Formula  Space group  System  Method  Work function [eV]
YCoC  P42/mmc  (001) slab  DFT-PBEsol  4.77
Mn3Al  P63/mmc  (21-30) slab  DFT-r2SCAN  3.93
Ta3W  Pm-3n  (321) slab  DFT-r2SCAN  3.97
Ni4GeAs  Pnma  (110) slab, spin polarization neglected  DFT-r2SCAN  4.82
Ta2Mo2C3  R-3m  (01-15) slab  DFT-r2SCAN  3.69
Nb3Zn  Pm-3n  (211) slab  DFT-r2SCAN  3.85
Y6Rh5Cu  Cmmm  (332) slab  DFT-r2SCAN  3.07
Nb4BeSi  P4/mcc  (201) slab  DFT-r2SCAN  3.87